## AlBiSiO₅ in #14
r²SCAN results
net moment: 0.00 μB/atom

## ScW2N4 in P-3m1
r²SCAN results
net moment: 0.00 μB/atom

## ZnRb₂Br₄ in #11
r2SCANh results
net moment: 0.00 μB/atom

## Bi₆Na₅Te₁₂ in #164
r2SCAN+rVV10 results
net moment: 0.00 μB/atom